Computed values

trigonal Mo$_{2}$SSe$_{2}$Te [#156], biaxially strained by +1% in the (0001) plane / HSE06@PBE / theoretical band gap 0.79 eV
monoclinic Al$_{2}$NP [#8] / PET-OMAD-S (machine-learned potential) / shear modulus (Hill average) 59.58 GPa / Young's modulus (Hill average) 151.7 GPa